Calculated properties

crystal & symmetry & system & functional & result \\
\hline
hexagonal In2GaAlO6 & P-6m2, No. 187 & under biaxial strain of +2% in the (0001) plane, other dimensions fixed & DFT-PBEsol & energy relative to the unstrained cell 11.44 meV/atom; mean in-plane stress, positive in tension 7.588 GPa \\
rhombohedral magnesium silicon nitride & R3m, No. 160 & under biaxial strain of +3% in the (0001) plane, other dimensions fixed & SCAN & energy relative to the unstrained cell 25.52 meV/atom; mean in-plane stress, positive in tension 11.49 GPa \\
cubic MgZnSc4O8 & F-43m, No. 216 & under uniaxial strain of +2.4% in the [001] direction, other dimensions fixed & rigid-ion Morse (force field) & energy relative to the unstrained cell 5.050 meV/atom; uniaxial stress, positive in tension 5.587 GPa \\
trigonal InGaP2 & P3m1, No. 156 & applied [1-100]–[11-20] shear of +3.6% & DFT-r2SCAN & energy relative to the unstrained cell 3.916 meV/atom; shear stress 1.508 GPa \\
tetragonal SrPbTi2O6 & I-42m, No. 121 & +1% strain applied along the [001] axis & DFT-PBE & energy relative to the unstrained cell 0.781 meV/atom; uniaxial stress, positive in tension 2.056 GPa \\
InGaO3 II & - & (0001)-plane biaxial strain: -1% & DFT-PBEsol & energy relative to the unstrained cell 2.343 meV/atom; mean in-plane stress, positive in tension -3.221 GPa \\
rhombohedral RuCo3GeSi3 & R3, No. 146 & (0001)-plane biaxial strain: +1.5% & PET-OMat-S (machine-learned potential) & energy relative to the unstrained cell 5.514 meV/atom; mean in-plane stress, positive in tension 4.838 GPa \\
rhombohedral Ga5As4Sb & R3m, No. 160 & under biaxial strain of -3% in the (10-10) plane, other dimensions fixed & vdW-DF-C09 & energy relative to the unstrained cell 22.07 meV/atom; mean in-plane stress, positive in tension -5.219 GPa \\
titanium dioxide(B) & C2/m, No. 12 & under biaxial strain of +2.4% in the (001) plane, other dimensions fixed & PET-OMat-S (machine-learned potential) & energy relative to the unstrained cell 17.81 meV/atom; mean in-plane stress, positive in tension 9.066 GPa \\
trigonal tellurium & - & (0001)-plane biaxial strain: +1% & PET-MAD-S 1.6 (machine-learned potential) & energy relative to the unstrained cell 0.361 meV/atom; mean in-plane stress, positive in tension 0.152 GPa \\
Ni7AuIn4 & P2/m & +1.5% shear strain between [100] and [010] & SevenNet-l3i5 (machine-learned potential) & energy relative to the unstrained cell 0.157 meV/atom; shear stress 0.231 GPa \\
monoclinic InGa3O6 & Cm, No. 8 & +2.4% strain applied along the [001] axis & PET-OMat-S (machine-learned potential) & energy relative to the unstrained cell 4.266 meV/atom; uniaxial stress, positive in tension 4.738 GPa \\